Computed values

r2SCAN+D3(BJ) predicts that C2As2F12N2Te4 in P21/c, #14 (under 3 GPa) has an average electron effective mass of 1.26 m0.
DFT-LDA gives BaSr3SeTe3 in Amm2 (-1% biaxial strain in the (010) plane) (remark: doubtful) an average electron effective mass of 0.32 m0.